Relaxed structures from a DFT study of interstitial H near the interface of amorphous Al2O3 on β-Ga2O3(-201)

They can include metastable forms and reference structures, such as a clean host or a free molecule. Learned potentials proposed many of the starting structures, and made any amorphous part.

A periodic cell (Al48Ga60HO162, charge +1), relaxed in r2SCAN:
271
Lattice="10.5862 0 0 0.3246 10.5813 0 0 0 25.3893" pbc="T T T"
Ga 5.951 8.686 0.13
Al 0.44 9.918 0.053
Ga 3.663 6.666 0.233
Ga 7.786 0.161 0.422
Ga 9.848 2.244 0.371
Ga 1.682 4.232 0.461
O 3.368 4.861 0.816
O 5.432 6.949 0.786
O 7.597 9.081 1.022
O 0.968 2.659 1.062
O 0.401 5.52 1.08
O 4.747 9.969 1.095
O 9.571 0.465 1.16
O 3.862 1.918 1.248
O 6.179 4.036 1.184
O 8.383 6.15 1.171
O 6.636 1.459 1.261
O 2.59 7.709 1.28
O 10.476 8.496 1.304
O 1.825 10.438 1.307
O 8.779 3.404 1.383
Ga 6.433 5.896 2.038
Ga 4.324 3.774 2.103
Ga 2.062 1.609 2.238
Ga 8.675 8.033 2.194
Ga 3.198 9.284 2.175
Ga 1.031 7.196 2.263
Ga 5.045 0.805 2.436
Ga 7.253 2.913 2.504
Ga 9.363 4.959 2.493
Ga 10.829 10.121 2.642
O 4.921 5.32 3.137
O 2.738 3.225 3.151
O 7.105 7.371 3.153
O 3.298 0.388 3.301
O 5.489 2.53 3.344
O 9.887 6.726 3.264
O 7.657 4.645 3.367
O 2.067 6.037 3.428
O 4.279 8.193 3.411
O 1.478 8.841 3.409
O 9.243 9.458 3.446
O 0.612 1.089 3.478
O 6.448 10.259 3.496
O 8.324 1.767 3.585
O 10.513 3.927 3.553
Ga 3.773 6.506 3.974
Ga 5.974 8.543 4.024
Ga 1.645 4.368 4.079
Ga 7.781 0.109 4.162
Ga 9.999 2.272 4.163
Ga 9.753 6.885 5.144
Ga 3.189 0.522 5.168
Ga 5.374 2.65 5.211
Ga 7.558 4.771 5.225
Ga 1.379 8.956 5.259
O 4.896 0.954 5.712
O 7.078 3.077 5.746
O 9.269 5.203 5.722
O 0.853 7.276 5.738
O 3.069 9.428 5.748
O 4.217 3.848 5.938
O 1.489 4.49 5.938
O 6.404 5.968 5.943
O 3.663 6.61 5.872
O 8.604 8.062 5.944
O 5.86 8.713 5.901
O 7.684 0.263 5.998
O 2.056 1.722 5.96
O 9.868 2.393 6.003
O 10.789 10.173 5.975
Ga 4.851 5.385 6.949
Ga 0.503 1.136 6.991
Ga 8.105 2.029 7.023
Ga 2.677 3.255 6.979
Ga 10.289 4.145 6.997
Ga 1.899 6.235 6.966
Ga 7.052 7.492 6.963
Ga 4.098 8.353 6.951
Ga 9.233 9.591 6.99
Ga 6.255 10.484 6.981
O 9.319 0.776 8.006
O 6.545 1.446 8.006
O 0.92 2.901 7.996
O 8.73 3.574 8.015
O 3.107 5.023 7.987
O 0.349 5.661 8.006
O 5.281 7.125 7.977
O 2.527 7.781 7.958
O 7.462 9.229 7.99
O 4.716 9.892 7.98
O 1.545 0.064 8.213
O 3.726 2.19 8.202
O 5.895 4.32 8.205
O 8.088 6.423 8.21
O 10.273 8.522 8.216
Ga 3.241 0.507 8.764
Ga 5.404 2.648 8.791
Ga 7.577 4.763 8.807
Ga 9.779 6.849 8.796
Ga 1.383 8.961 8.775
Ga 5.183 7.247 9.845
Ga 9.206 0.904 9.864
Ga 0.799 3.039 9.858
Ga 2.991 5.146 9.859
Ga 7.359 9.356 9.855
O 0.318 1.352 10.411
O 2.502 3.462 10.406
O 4.683 5.58 10.433
O 6.873 7.677 10.424
O 9.049 9.802 10.417
O 3.131 0.636 10.623
O 8.049 2.109 10.629
O 10.224 4.235 10.627
O 4.013 8.436 10.606
O 1.263 9.087 10.633
O 6.197 10.567 10.605
O 5.304 2.769 10.653
O 7.479 4.889 10.673
O 1.834 6.335 10.652
O 9.673 6.982 10.661
Ga 1.364 0.273 11.627
Ga 6.492 1.522 11.637
Ga 4.652 9.977 11.613
Ga 3.543 2.405 11.662
Ga 8.678 3.652 11.653
Ga 5.709 4.524 11.706
Ga 0.27 5.758 11.678
Ga 7.901 6.622 11.712
Ga 2.467 7.865 11.65
Ga 10.095 8.729 11.663
O 1.999 1.799 12.645
O 10.718 10.279 12.634
O 4.749 1.166 12.708
O 6.941 3.29 12.734
O 4.142 3.948 12.669
O 6.337 6.057 12.71
O 8.541 8.165 12.667
O 2.891 9.604 12.658
O 7.527 0.447 12.838
O 9.721 2.582 12.839
O 9.127 5.4 12.777
O 0.697 7.523 12.771
O 5.688 8.908 12.829
O 1.309 4.676 12.851
O 3.472 6.839 12.94
Ga 9.229 0.899 13.341
Ga 0.834 2.997 13.386
Ga 7.376 9.347 13.396
Ga 2.98 5.145 13.451
Ga 5.17 7.264 13.457
Al 2.814 9.721 14.424
Al 4.69 1.204 14.507
Al 6.896 3.371 14.525
Al 9.152 5.47 14.6
Al 0.579 7.623 14.58
O 4.47 10.148 14.944
O 6.317 1.752 15.011
O 1.316 0.226 15.148
O 8.548 3.849 15.104
O 0.203 5.958 15.114
O 2.188 8.216 15.135
O 9.1 0.984 15.186
O 0.756 2.902 15.22
O 5.68 4.517 15.214
O 7.282 9.484 15.243
O 3.548 2.302 15.345
O 2.896 5.039 15.263
O 8.03 6.659 15.318
O 5.348 7.364 15.307
O 10.007 8.739 15.377
Al 6.446 6.059 15.915
Al 1.887 1.705 15.987
Al 7.331 0.643 16.093
Al 4.079 3.888 16.092
Al 5.583 9.042 16.15
Al 9.666 2.703 16.213
Al 10.513 10.334 16.156
Al 1.375 5.14 16.433
Al 8.482 8.28 16.404
Al 2.377 8.276 16.928
O 5.684 0.112 17.075
O 0.135 1.341 17.126
O 8 2.192 17.141
O 10.491 4.157 17.182
O 8.767 10.178 17.216
O 1.535 6.762 17.34
O 6.771 8.076 17.322
O 3.971 9.034 17.254
O 2.661 4.155 17.429
O 6.94 5.239 17.399
O 1.06 9.402 17.443
O 2.645 1.02 17.525
O 5.106 3.497 17.674
O 9.331 7.189 17.693
Al 4.129 0.13 17.913
Al 6.981 3.408 18.099
Al 1.138 0.373 18.231
Al 8.217 5.954 18.359
Al 3.82 4.109 18.721
Al 0.344 7.44 18.656
Al 7.832 0.606 18.756
Al 10.229 4.11 18.908
O 8.475 4.264 19.002
Al 6.651 8.319 19.083
O 6.642 1.944 19.219
O 10.709 5.755 19.55
O 2.114 7.875 19.639
O 4.376 0.457 19.669
O 4.204 5.556 19.655
O 7.495 6.851 19.703
O 4.945 8.361 19.702
O 7.58 9.684 19.671
O 1.225 0.111 19.909
O 9.154 0.77 19.904
O 0.477 2.868 19.851
O 10.308 8.601 19.921
O 3.484 2.96 20.032
Al 3.644 7.175 20.088
Al 5.211 2.076 20.298
Al 0.084 1.194 20.796
Al 1.93 3.121 20.831
Al 9.052 9.64 20.845
Al 4.418 9.722 20.795
Al 1.256 9.039 20.854
O 5.828 3.724 21.016
Al 5.037 5.308 21.345
Al 0.321 5.871 21.291
Al 7.971 6.577 21.373
H 8.578 2.106 21.466
O 1.638 4.696 21.685
O 9.216 5.323 21.84
O 4.093 6.878 21.787
O 2.915 9.442 21.774
O 8.628 8.104 21.936
O 10.597 10.31 21.905
O 5.364 1.491 22.002
O 1.481 1.863 21.953
O 0.892 7.375 22.005
O 9.252 2.331 22.142
O 6.413 6.264 22.069
O 5.556 9.329 22.08
O 7.81 0.067 22.282
Al 6.149 0.089 22.754
Al 5.562 3.152 22.8
O 4.265 4.433 22.77
Al 5.471 7.657 22.827
Al 8.787 3.933 22.954
Al 9.244 0.606 23.249
Al 2.63 4.79 23.185
O 7.133 3.77 23.55
Al 3.094 9.427 23.566
Al 1.719 1.738 23.686
Al 0.971 7.394 23.745
Al 8.61 8.269 23.702
O 6.902 7.961 24
O 3.033 0.554 24.1
O 2.041 3.425 24.145
O 2.184 6.164 24.216
O 9.861 7.045 24.243
O 4.259 8.179 24.187
O 0.18 1.079 24.308
O 1.507 8.982 24.259
O 5.249 2.426 24.433
O 9.746 4.194 24.39
O 9.4 9.718 24.387
O 6.199 10.508 24.508
O 8.24 1.676 24.659
Al 4.472 0.972 25.165
Al 6.792 2.894 25.192
Al 9.59 5.679 25.327

A periodic cell (Al48Ga60HO162, net moment 1 μB), relaxed in r2SCAN:
271
Lattice="10.5862 0 0 0.3246 10.5813 0 0 0 25.3893" pbc="T T T"
Al 0.439 9.927 0.026
Ga 5.941 8.675 0.134
Ga 3.658 6.649 0.233
Ga 9.856 2.243 0.344
Ga 7.799 0.144 0.416
Ga 1.679 4.213 0.476
O 3.37 4.844 0.799
O 5.428 6.936 0.771
O 7.605 9.056 0.994
O 9.569 0.46 1.149
O 0.969 2.635 1.058
O 0.393 5.498 1.066
O 4.75 9.953 1.086
O 6.639 1.44 1.24
O 3.867 1.904 1.235
O 6.184 4.019 1.158
O 8.377 6.123 1.15
O 2.583 7.699 1.264
O 10.474 8.49 1.287
O 1.828 10.423 1.297
O 8.775 3.385 1.366
Ga 6.438 5.878 2.021
Ga 4.329 3.758 2.09
Ga 2.062 1.59 2.235
Ga 8.677 8.018 2.185
Ga 3.194 9.269 2.17
Ga 1.026 7.185 2.25
Ga 5.047 0.789 2.43
Ga 7.255 2.895 2.489
Ga 9.362 4.944 2.485
Ga 10.828 10.107 2.626
O 2.737 3.213 3.133
O 4.923 5.305 3.119
O 7.105 7.358 3.134
O 9.885 6.714 3.249
O 3.3 0.375 3.293
O 5.492 2.516 3.33
O 7.655 4.629 3.354
O 2.066 6.024 3.414
O 4.278 8.178 3.401
O 1.478 8.828 3.397
O 9.242 9.445 3.433
O 0.611 1.071 3.474
O 10.513 3.913 3.544
O 6.451 10.242 3.485
O 8.322 1.754 3.577
Ga 3.775 6.489 3.969
Ga 5.975 8.525 4.02
Ga 1.647 4.356 4.074
Ga 7.781 0.095 4.16
Ga 9.999 2.257 4.158
Ga 9.751 6.878 5.134
Ga 3.19 0.515 5.161
Ga 5.375 2.642 5.199
Ga 7.557 4.763 5.213
Ga 1.378 8.949 5.248
O 4.897 0.947 5.71
O 7.077 3.071 5.746
O 9.268 5.197 5.72
O 0.851 7.271 5.736
O 3.067 9.422 5.747
O 4.218 3.84 5.933
O 1.486 4.483 5.936
O 6.405 5.962 5.939
O 3.662 6.603 5.87
O 8.605 8.055 5.943
O 5.859 8.707 5.9
O 7.685 0.256 5.997
O 2.057 1.714 5.958
O 9.867 2.385 6
O 10.789 10.165 5.974
Ga 4.852 5.378 6.941
Ga 4.098 8.347 6.948
Ga 0.503 1.129 6.985
Ga 8.105 2.023 7.02
Ga 2.678 3.248 6.972
Ga 10.289 4.14 6.992
Ga 1.899 6.23 6.962
Ga 7.053 7.485 6.957
Ga 9.234 9.583 6.985
Ga 6.255 10.477 6.979
O 9.32 0.77 8.007
O 6.548 1.437 8.014
O 0.921 2.894 7.997
O 8.734 3.566 8.022
O 3.109 5.016 7.987
O 0.352 5.654 8.013
O 5.283 7.119 7.978
O 2.531 7.772 7.967
O 7.464 9.224 7.993
O 4.717 9.885 7.988
O 1.539 0.064 8.225
O 3.721 2.19 8.211
O 5.892 4.321 8.214
O 8.084 6.424 8.221
O 10.27 8.524 8.229
Ga 3.24 0.503 8.762
Ga 5.405 2.644 8.788
Ga 7.578 4.759 8.805
Ga 9.781 6.844 8.796
Ga 1.386 8.956 8.776
Ga 5.184 7.247 9.841
Ga 9.21 0.902 9.858
Ga 0.799 3.038 9.851
Ga 2.991 5.147 9.852
Ga 7.362 9.354 9.851
O 0.314 1.357 10.432
O 2.496 3.468 10.422
O 6.869 7.683 10.446
O 9.047 9.806 10.44
O 4.679 5.585 10.451
O 3.13 0.636 10.632
O 8.056 2.103 10.646
O 10.228 4.232 10.642
O 4.019 8.433 10.624
O 1.268 9.088 10.645
O 6.203 10.562 10.621
O 5.304 2.77 10.66
O 7.479 4.889 10.682
O 1.839 6.332 10.67
O 9.675 6.984 10.672
Ga 1.37 0.273 11.631
Ga 6.493 1.522 11.634
Ga 4.653 9.976 11.613
Ga 3.542 2.407 11.658
Ga 8.679 3.652 11.652
Ga 5.71 4.524 11.707
Ga 0.273 5.757 11.678
Ga 7.905 6.622 11.714
Ga 2.471 7.865 11.656
Ga 10.1 8.727 11.666
O 4.747 1.167 12.712
O 2.005 1.798 12.664
O 6.943 3.291 12.742
O 4.146 3.944 12.686
O 6.343 6.055 12.73
O 8.547 8.162 12.687
O 2.9 9.61 12.68
O 10.728 10.273 12.654
O 9.13 5.404 12.789
O 0.702 7.527 12.787
O 7.52 0.454 12.862
O 9.716 2.591 12.86
O 1.304 4.684 12.872
O 5.678 8.919 12.859
O 3.47 6.848 12.961
Ga 9.232 0.899 13.326
Ga 0.836 2.999 13.386
Ga 2.982 5.147 13.45
Ga 7.375 9.345 13.395
Ga 5.172 7.263 13.46
Al 2.827 9.732 14.441
Al 4.686 1.221 14.496
Al 6.897 3.378 14.525
Al 9.156 5.479 14.601
Al 0.589 7.631 14.586
O 6.309 1.757 15.015
O 4.482 10.174 14.989
O 8.548 3.86 15.115
O 0.203 5.97 15.13
O 1.325 0.24 15.164
O 9.105 0.977 15.184
O 0.754 2.916 15.229
O 5.682 4.522 15.218
O 2.192 8.232 15.158
O 3.549 2.315 15.349
O 2.897 5.058 15.269
O 8.036 6.666 15.332
O 5.354 7.37 15.319
O 7.283 9.491 15.254
O 10.018 8.743 15.399
Al 6.448 6.061 15.917
Al 7.367 0.652 16.041
Al 1.893 1.728 15.993
Al 4.076 3.904 16.086
Al 9.665 2.721 16.22
Al 5.599 9.039 16.166
Al 10.542 10.343 16.153
Al 1.37 5.151 16.436
Al 8.491 8.272 16.411
Al 2.373 8.294 16.952
O 0.123 1.363 17.133
O 7.969 2.19 17.116
O 5.743 0.107 17.157
O 10.483 4.17 17.195
O 8.764 10.172 17.22
O 6.774 8.068 17.342
O 3.981 9.045 17.265
O 2.643 4.15 17.422
O 6.936 5.24 17.403
O 1.531 6.775 17.357
O 2.648 1.038 17.537
O 1.073 9.441 17.455
O 5.093 3.511 17.668
O 9.326 7.182 17.706
Al 4.13 0.134 17.916
Al 6.963 3.403 18.088
Al 1.13 0.421 18.249
Al 8.217 5.939 18.367
Al 7.656 0.517 18.655
Al 3.801 4.112 18.713
Al 0.331 7.437 18.679
Al 10.225 4.116 18.924
O 8.466 4.242 18.995
Al 6.628 8.264 19.108
O 6.592 1.923 19.201
O 10.695 5.764 19.565
O 2.076 7.922 19.635
O 4.347 0.441 19.673
O 4.149 5.562 19.652
O 7.491 6.81 19.729
O 4.921 8.339 19.706
O 7.578 9.639 19.684
O 1.068 0.192 19.924
O 8.988 0.997 19.87
O 0.473 2.903 19.888
O 10.254 8.625 19.906
O 3.473 2.946 20.006
Al 3.59 7.179 20.102
Al 5.173 2.078 20.296
H 8.435 1.607 20.393
Al 1.945 3.111 20.847
Al 1.195 9.1 20.85
Al 4.397 9.707 20.798
Al 10.601 1.31 20.945
Al 8.985 9.5 20.938
O 5.797 3.724 20.979
Al 4.997 5.298 21.341
Al 0.307 5.832 21.315
Al 7.955 6.469 21.408
O 1.652 4.685 21.691
O 9.222 5.234 21.836
O 4.06 6.87 21.788
O 2.881 9.455 21.755
O 10.528 10.271 21.856
O 5.363 1.481 21.983
O 1.563 1.835 21.962
O 0.856 7.358 21.995
O 8.605 8.008 21.967
O 6.373 6.236 22.073
O 5.537 9.312 22.071
O 9.45 2.215 22.191
O 7.781 0.002 22.254
Al 6.129 0.074 22.749
Al 5.586 3.141 22.783
O 4.262 4.408 22.764
Al 5.452 7.643 22.834
Al 8.87 3.74 22.907
Al 9.214 0.649 23.218
Al 2.632 4.767 23.203
O 7.177 3.708 23.495
Al 3.08 9.417 23.559
Al 1.727 1.721 23.704
Al 0.957 7.374 23.739
Al 8.595 8.237 23.741
O 6.88 7.942 23.995
O 3.045 0.535 24.097
O 2.044 3.406 24.157
O 2.178 6.154 24.203
O 9.85 7.008 24.244
O 4.244 8.172 24.171
O 1.494 8.965 24.235
O 0.208 1.018 24.319
O 5.261 2.414 24.413
O 9.756 4.127 24.391
O 9.388 9.711 24.359
O 6.192 10.493 24.493
O 8.24 1.651 24.637
Al 4.482 0.963 25.159
Al 6.808 2.878 25.17
Al 9.577 5.621 25.309

A periodic cell (Al48Ga60HO162, net moment 1 μB), relaxed in r2SCAN:
271
Lattice="10.5862 0 0 0.3246 10.5813 0 0 0 25.3893" pbc="T T T"
Al 0.463 9.933 0.037
Ga 5.972 8.684 0.131
Ga 3.684 6.654 0.236
Ga 7.826 0.152 0.416
Ga 9.883 2.238 0.374
Ga 1.694 4.233 0.459
O 3.389 4.851 0.804
O 5.455 6.943 0.77
O 7.619 9.073 1.012
O 0.992 2.661 1.073
O 0.415 5.524 1.064
O 4.772 9.959 1.087
O 9.589 0.468 1.173
O 6.659 1.447 1.243
O 3.889 1.913 1.234
O 6.205 4.027 1.16
O 8.396 6.141 1.156
O 2.607 7.703 1.267
O 10.494 8.498 1.296
O 1.849 10.432 1.305
O 8.799 3.397 1.374
Ga 6.457 5.887 2.026
Ga 4.346 3.764 2.092
Ga 2.083 1.6 2.238
Ga 8.694 8.027 2.189
Ga 3.216 9.277 2.169
Ga 1.046 7.191 2.251
Ga 5.068 0.795 2.427
Ga 7.273 2.903 2.49
Ga 9.38 4.954 2.483
Ga 10.847 10.112 2.637
O 2.762 3.216 3.147
O 4.94 5.313 3.121
O 7.122 7.365 3.143
O 3.319 0.382 3.293
O 5.509 2.523 3.33
O 9.9 6.72 3.253
O 7.67 4.639 3.354
O 2.082 6.03 3.417
O 4.293 8.186 3.404
O 1.496 8.832 3.402
O 9.26 9.449 3.446
O 0.631 1.08 3.48
O 10.528 3.924 3.549
O 6.465 10.252 3.493
O 8.337 1.763 3.582
Ga 3.79 6.497 3.969
Ga 5.99 8.534 4.022
Ga 1.663 4.361 4.074
Ga 7.797 0.103 4.16
Ga 10.016 2.266 4.159
Ga 9.756 6.884 5.133
Ga 3.196 0.521 5.159
Ga 5.38 2.648 5.197
Ga 7.563 4.77 5.212
Ga 1.385 8.954 5.251
O 4.901 0.955 5.714
O 7.081 3.079 5.748
O 9.272 5.204 5.724
O 0.855 7.276 5.74
O 3.072 9.43 5.75
O 4.223 3.844 5.935
O 1.492 4.488 5.936
O 6.408 5.966 5.94
O 3.667 6.608 5.871
O 8.607 8.059 5.945
O 5.863 8.713 5.902
O 7.689 0.262 5.998
O 2.061 1.718 5.96
O 9.872 2.391 6.002
O 10.794 10.169 5.975
Ga 4.854 5.382 6.941
Ga 4.101 8.352 6.948
Ga 0.507 1.133 6.985
Ga 8.107 2.027 7.018
Ga 2.681 3.252 6.971
Ga 10.292 4.144 6.992
Ga 1.902 6.233 6.961
Ga 7.055 7.49 6.957
Ga 9.236 9.589 6.984
Ga 6.256 10.482 6.978
O 9.32 0.774 8.006
O 6.55 1.441 8.017
O 0.922 2.898 7.997
O 8.736 3.569 8.024
O 3.109 5.019 7.988
O 0.355 5.657 8.015
O 5.282 7.122 7.979
O 2.532 7.776 7.967
O 7.463 9.228 7.993
O 4.72 9.889 7.991
O 1.539 0.068 8.227
O 3.719 2.194 8.215
O 5.889 4.324 8.217
O 8.081 6.428 8.222
O 10.267 8.528 8.229
Ga 3.24 0.506 8.764
Ga 5.404 2.646 8.789
Ga 7.577 4.761 8.803
Ga 9.779 6.848 8.791
Ga 1.384 8.96 8.772
Ga 0.791 3.04 9.85
Ga 2.98 5.148 9.85
Ga 5.171 7.249 9.839
Ga 7.348 9.357 9.849
Ga 9.197 0.904 9.856
O 0.301 1.36 10.431
O 2.485 3.472 10.43
O 6.856 7.686 10.447
O 9.031 9.81 10.441
O 4.666 5.588 10.456
O 3.119 0.64 10.634
O 8.042 2.1 10.649
O 10.216 4.232 10.639
O 4.006 8.435 10.624
O 1.253 9.09 10.64
O 6.188 10.561 10.627
O 5.29 2.771 10.663
O 7.468 4.889 10.68
O 1.83 6.331 10.674
O 9.662 6.987 10.667
Ga 1.353 0.276 11.625
Ga 6.478 1.52 11.637
Ga 8.668 3.649 11.648
Ga 4.639 9.975 11.619
Ga 3.529 2.405 11.663
Ga 5.697 4.523 11.702
Ga 0.258 5.759 11.672
Ga 7.889 6.623 11.707
Ga 2.457 7.87 11.652
Ga 10.085 8.729 11.659
O 4.729 1.166 12.72
O 1.989 1.798 12.669
O 6.922 3.286 12.736
O 4.135 3.945 12.698
O 6.332 6.048 12.734
O 8.534 8.158 12.691
O 2.875 9.611 12.67
O 10.711 10.273 12.652
O 9.115 5.408 12.778
O 0.685 7.53 12.781
O 7.5 0.453 12.872
O 9.703 2.587 12.86
O 1.282 4.684 12.875
O 5.664 8.91 12.863
O 3.455 6.854 12.966
Ga 9.214 0.896 13.332
Ga 0.82 2.998 13.393
Ga 2.96 5.154 13.434
Ga 7.361 9.341 13.398
Ga 5.162 7.254 13.47
Al 2.783 9.741 14.427
Al 4.653 1.207 14.507
Al 6.874 3.373 14.512
Al 9.133 5.482 14.583
Al 0.557 7.646 14.575
O 6.275 1.76 15.027
O 4.437 10.156 14.965
O 8.525 3.864 15.078
O 10.764 5.981 15.117
O 2.157 8.242 15.15
O 1.283 0.246 15.164
O 9.081 0.984 15.188
O 0.729 2.941 15.244
O 5.674 4.52 15.249
O 2.867 5.063 15.263
O 5.338 7.347 15.333
O 7.261 9.466 15.261
O 3.505 2.307 15.351
O 8.026 6.654 15.359
O 9.989 8.755 15.395
Al 1.845 1.721 16.019
Al 6.448 6.055 15.958
Al 7.308 0.635 16.083
Al 4.022 3.901 16.051
Al 9.619 2.719 16.186
Al 5.555 9.032 16.158
Al 10.51 10.354 16.159
Al 1.332 5.174 16.405
Al 8.471 8.288 16.407
Al 2.345 8.305 16.941
O 5.657 0.09 17.085
O 0.104 1.381 17.135
O 7.959 2.24 17.067
O 10.374 4.218 17.182
O 8.725 10.191 17.228
O 1.515 6.78 17.339
O 6.761 8.005 17.349
O 3.952 9.027 17.263
O 2.553 4.152 17.436
O 7.027 5.138 17.423
O 2.605 1.022 17.55
O 1.035 9.439 17.463
O 5.008 3.522 17.619
O 9.343 7.208 17.707
Al 4.091 0.118 17.919
Al 6.808 3.317 17.934
Al 1.074 0.417 18.289
Al 8.251 5.983 18.351
Al 3.741 4.12 18.708
Al 0.367 7.469 18.686
Al 7.8 0.539 18.791
Al 10.387 4.118 18.904
O 6.593 1.934 19.129
O 8.551 4.214 19.136
Al 6.634 8.268 19.117
O 4.168 5.56 19.63
O 10.745 5.756 19.552
O 2.1 7.909 19.625
O 4.367 0.444 19.667
O 7.504 6.782 19.726
O 4.931 8.339 19.706
O 7.554 9.636 19.692
O 9.142 0.724 19.872
O 0.528 2.868 19.857
O 10.298 8.597 19.93
O 1.169 0.169 19.959
O 3.507 2.95 20.011
H 8.253 4.083 20.051
Al 3.609 7.177 20.102
Al 5.208 2.073 20.283
Al 4.414 9.713 20.8
Al 10.541 1.269 20.91
Al 1.973 3.06 20.867
O 5.88 3.739 20.95
Al 1.23 9.104 20.871
Al 9.056 9.63 20.875
Al 5.038 5.3 21.325
Al 0.338 5.828 21.313
Al 7.987 6.54 21.428
O 1.668 4.66 21.679
O 9.219 5.228 21.787
O 4.091 6.855 21.781
O 2.918 9.425 21.771
O 8.648 8.064 21.942
O 10.597 10.255 21.915
O 5.404 1.492 21.968
O 1.58 1.809 21.974
O 0.9 7.335 22.001
O 6.405 6.252 22.07
O 5.563 9.323 22.069
O 9.501 2.235 22.214
O 7.822 0.01 22.292
Al 6.166 0.08 22.745
O 4.287 4.384 22.719
Al 5.629 3.141 22.776
Al 5.478 7.654 22.833
Al 8.904 3.738 22.932
Al 9.258 0.666 23.226
Al 2.661 4.761 23.186
O 7.204 3.721 23.498
Al 3.105 9.418 23.57
Al 1.746 1.719 23.706
Al 0.987 7.375 23.742
Al 8.627 8.292 23.706
O 6.916 7.962 23.987
O 3.07 0.536 24.103
O 2.075 3.408 24.155
O 2.209 6.146 24.198
O 9.869 7.041 24.231
O 4.272 8.17 24.172
O 1.522 8.963 24.251
O 0.237 1.029 24.353
O 5.29 2.421 24.407
O 9.787 4.18 24.389
O 9.412 9.738 24.391
O 6.215 10.503 24.492
O 8.275 1.679 24.657
Al 4.507 0.971 25.157
Al 6.833 2.887 25.173
Al 9.597 5.665 25.308
